{"formula": "(11-20)-oriented wurtzite CdS surface", "case": "6.2 Å thick layer", "xc": "PBEsol+D3(BJ)", "IP [eV]": 6.00, "observed": "CdS (P63mc): ionisation energy = 7.21 eV"}